Calculations on SrCu3As2 in C2/m with DFT-r2SCAN yield an intrinsic coherence length ξ_0 from r²SCAN of 1707 nm, a clean-limit London penetration depth (r2SCAN) of 73 nm, a r2SCAN product λ⟨ω²⟩ of EPC constant and mean square phonon frequency of 74 meV² and a logarithmic average phonon frequency ω_log in r2SCAN of 9.9 meV. With DFT-r2SCAN, we obtain for C40 niobium disilicide in P6_222 an intrinsic coherence length ξ_0 from r²SCAN of 2121 nm, a clean-limit London penetration depth (r2SCAN) of 66 nm, a r2SCAN product λ⟨ω²⟩ of EPC constant and mean square phonon frequency of 365 meV² and an Allen–Dynes logarithmic average frequency of 28.5 meV. Calculations on Y2Ni12P7 in P-6 with DFT-r2SCAN yield an intrinsic coherence length ξ_0 from r²SCAN of 918 nm, a clean-limit London penetration depth (r2SCAN) of 118 nm, a r2SCAN product λ⟨ω²⟩ of EPC constant and mean square phonon frequency of 206 meV² and an Allen–Dynes logarithmic average frequency of 17.2 meV.